Task: estimate the r2SCAN meta-GGA result for AlPdCaGe2 in I-4m2, No. 119.
Answer: ρλ figure of merit along the worst transport axis 27.7 ×10⁻¹⁶ Ω m²